Calculated properties

## trigonal Ti2V (space group P-3m1)
DFT (LDA) results
enthalpy of formation: 0.09 eV/atom

## tetragonal As2AuCoPd2 (space group P-4m2)
PBEsol+DMFT results
largest long-lived d-shell local moment in the paramagnetic state: 0.602 μB
max. d-shell μ_inst: 1.546 μB
quasiparticle mass renormalisation: 1.508

## tetragonal CrTa2 (space group P4/nmm)
DFT-PBEsol results
stiffness matrix element C33: 288.0 GPa
stiffness matrix element C44: 38.36 GPa
polycrystalline Poisson's ratio ν (Hill average): 0.398
longitudinal wave velocity of the polycrystalline aggregate: 4.371 km s⁻¹
isotropic aggregate V_S: 1.802 km s⁻¹
Debye temperature derived from elastic moduli: 243.2 K

## IrRhSn4 (space group P4/mmm)
DFT-r2SCAN results
remark: doubtful
direction-averaged ρλ: 13.80 10⁻¹⁶ Ω m²
bulk resistivity × MFP, c direction: 15.60 10⁻¹⁶ Ω m²

## orthorhombic AlAuSSe (space group I2_12_12_1)
DFT-PBEsol results
remark: doubtful: two programs disagree under PBEsol
hole effective mass m_h* harmonically averaged over directions: 0.873 m_0

## tetragonal Nb2Pd (space group I4/mcm)
optPBE-vdW results
DOS near E_F (about ±0.2 eV): 1.134 states/eV per atom

## tetragonal Ir2NbV (space group P4/mmm)
DFT-HSE06 results
DOS near E_F (about ±0.2 eV): 0.692 states/eV per atom
mean magnitude of the group velocity on the Fermi surface: 4.620 10⁵ m/s

## tetragonal PbTeZr (space group P4/nmm)
PET-OMAD-S (machine-learned potential) results
stiffness matrix element C44: 38.51 GPa
polycrystalline Poisson's ratio ν (Hill average): 0.283
longitudinal wave velocity of the polycrystalline aggregate: 3.865 km s⁻¹
isotropic aggregate V_S: 2.127 km s⁻¹
Debye temperature derived from elastic moduli: 241.4 K

## InGa2AlSb4 (space group I-4)
SOGGA results
remark: without LO-TO splitting
highest phonon wavenumber at q = 0 (without LO–TO splitting): 302 cm^-1

## trigonal CdHg3S6Zn2 (space group P3m1)
r2SCANh results
calculated minimum direct energy gap: 1.181 eV

## Ga5P3As2 (space group C2)
DFT-HSE06 results
calculated minimum direct energy gap: 2.222 eV
measured: GaP0.6As0.4 (alloy, F-43m): smallest direct gap = 2.16 eV (polycrystal, 1e+17 carriers per cm³, 300 K, electroreflectance)

## trigonal Al2C2Ca (space group P-3m1), -2.4% biaxial strain in the (0001) plane
mBEEF results
E_strain: 18.36 meV/atom
mean in-plane stress (negative in compression): -9.723 GPa